Calculated properties

* Se₆TaTiZr, Sn_Ti in a sheet, 1-in-4 replacement: DFT-LDA (remark: doubtful: it includes the strain energy of another functional's geometry) substitutional energy 2.87 eV
* Ba3Dy2O5Cl2 (space group Fmmm), Sr substituting for Dy, 1 in 4: DFT (PBEsol) average DOS within approximately ±0.4 eV of the Fermi level 0.561 states/eV per atom, spin polarization near the Fermi level -100 %, M_tot per cell 16 μ_B, largest local magnetic moment (spin contribution) 5.045 μ_B